According to r2SCAN+U, triclinic Ca4Mn4O11Sc (space group P1) has a calculated direct band gap of 1.10 eV.
According to hybrid DFT (HSE06), monoclinic AuNbO4Tl2 (space group C2/m) has a calculated direct band gap of 3.03 eV.
According to DFT (r2SCAN), orthorhombic Li2MnS2 (space group I212121) has a calculated direct band gap of 2.97 eV.
At the hybrid DFT (HSE06) level, Au3SeBr (space group R3m) shows a calculated direct band gap of 3.10 eV.